Calculated properties

Al<sub>2</sub>GeSe (I-42d), anion: Se | r²SCAN+rVV10 | energy of hydrolysis to H2Se: -1.13 eV per H₂O
Mg6Se5S (C2/m), anion: Se | r²SCAN+rVV10 | energy of hydrolysis to H2Se: -0.40 eV per H₂O
VSe2 (P63/mmc), anion: Se | r²SCAN+rVV10 | energy of hydrolysis to H2Se: -0.13 eV per H₂O
BaB2Se6 (Cmce), anion: Se | r²SCAN+rVV10 | energy of hydrolysis to H2Se: -1.20 eV per H₂O